{"compound": "triclinic VOF2 (vanadyl difluoride)", "space_group": "#1", "method": "r2SCAN+U", "elastic stiffness constant C24 [GPa]": 24.3, "elastic stiffness constant C25 [GPa]": 0.7, "elastic stiffness constant C26 [GPa]": 2.5, "elastic stiffness constant C34 [GPa]": -0.7, "elastic stiffness constant C35 [GPa]": -7.2, "elastic stiffness constant C36 [GPa]": -3.3}
{"compound": "tetragonal Pt9PdY2", "space_group": "#123", "method": "DFT (r2SCAN)", "Y 4d partial density of states at the Fermi level per eV per Y atom": 0.27, "Pd 4d partial density of states at the Fermi level per eV per Pd atom": 1.09, "Pt 5d partial density of states at the Fermi level per eV per Pt atom": 1.01}
{"compound": "monoclinic SrFeO3 (strontium ferrate(IV))", "space_group": "#11", "method": "r2SCAN+U", "electron effective mass me* along the b direction [m_e]": 0.41, "electron mass in a direction 10° away from the perpendicular to the b–c plane [m_e]": 4.3, "effective mass mn* for electrons 10° away from the c axis [m_e]": 13}
{"compound": "PdSnSe4", "space_group": "C2/m", "method": "hybrid DFT (HSE06)", "theoretical bandgap energy [eV]": 0.38}
{"compound": "trigonal PdAg2K3Cl9", "space_group": "#164", "method": "r2SCAN+rVV10", "3p orbital population per K atom (occupied states)": 6.0, "band center ε_3p − EF of occupied K states [eV]": -12.86, "4d orbital population per Ag atom (occupied states)": 9.6, "band center ε_4d − EF of occupied Ag states [eV]": -3.32, "4d orbital population per Pd atom (occupied states)": 8.5, "band center ε_4d − EF of occupied Pd states [eV]": -3.41}
{"compound": "Mg2ZnGa", "space_group": "P21/m", "method": "DFT (r2SCAN)", "ε2 at 0.5 eV excluding the intraband (Drude) term": 42, "ε2 at 0.75 eV excluding the intraband (Drude) term": 26, "ε2 at 1 eV excluding the intraband (Drude) term": 16, "ε2 at 1.25 eV excluding the intraband (Drude) term": 16, "ε2 at 1.5 eV excluding the intraband (Drude) term": 25, "ε2 at 2 eV excluding the intraband (Drude) term": 43}
{"compound": "cubic PdIrZrSc", "space_group": "#216", "method": "DFT (r2SCAN)", "g(EF) [per eV per atom]": 0.60}
{"compound": "monoclinic NbNiO4", "space_group": "#13", "method": "r2SCAN+U", "elastic stiffness constant C46 [GPa]": 6.1}
{"compound": "monoclinic MnLi2GeSe4", "space_group": "#7", "method": "DFT (r2SCAN)", "Vzz(Mn) [×10²¹ V/m²]": -1.12, "EFG asymmetry (Mn)": 0.62, "magnitude of CQ(Mn) [MHz]": 8.96, "position of the highest-frequency peak in the manganese NQR spectrum [MHz]": 2.53, "Vzz(Ge) [×10²¹ V/m²]": 0.60, "EFG asymmetry (Ge)": 0.19}
{"compound": "RaSrZrSnO6", "space_group": "F-43m", "method": "DFT (r2SCAN)", "conduction-band density-of-states effective mass [m_e]": 0.99, "effective density of states in the conduction band at 300 K [per cm³]": 2.5e+19, "energy distance from the lowest conduction band to the next [eV]": 0.25, "hole effective mass [m_e]": 2.0, "hole density-of-states effective mass [m_e]": 7.0, "300 K effective density of valence-band states NV [per cm³]": 4.7e+20}
{"compound": "tetragonal Ga4Ti2Y", "space_group": "#139", "method": "DFT (r2SCAN)", "ε2 at 3 eV excluding the intraband (Drude) term": 13, "ε2 at 5 eV excluding the intraband (Drude) term": 13}
{"compound": "Ba2SrSnN", "space_group": "P4/mmm", "method": "r2SCAN + SOC", "MCA constant [MJ/m³]": 0.24, "magneto-crystalline anisotropy energy E_MCA [meV per magnetic atom]": 0.12, "magnetic polarization J (spin only) [T]": 0.06}